Computed values

According to DD-PBE0 on HSE06 geometries, Fe on Ti's site in rutile TiO2 (P42/mnm) (charge 0, spin 2, about D2h symmetry, nucleus: O with 2 Ti at 1.88 to 1.89 Å and 1 Fe at 2.05 Å, 2.05 Å from the atom with the most spin, mean of 2 alike) has an isotropic ¹⁷O hyperfine coupling a of -17.0 MHz, an axial ¹⁷O hyperfine coupling b (A∥ = a + 2b) of -2.57 MHz, a quadrupole coupling eQVzz/h of ¹⁷O of -2.23 MHz and a net spin on the atom (in its Voronoi cell) of 0.078 electrons.
At the rev-vdW-DF2 level, the reaction CH3CH(CH3)O* → CH3C(CH3)O* + H* on Mo(110) shows a C-H distance in the transition state (breaking bond) of 1.57 Å, a magnitude of the transition state's imaginary frequency (rigid slab) of 968 cm-1, a net Bader charge on the adsorbate in the transition state of -0.81 e and a zero-point correction to the forward barrier of -0.20 eV.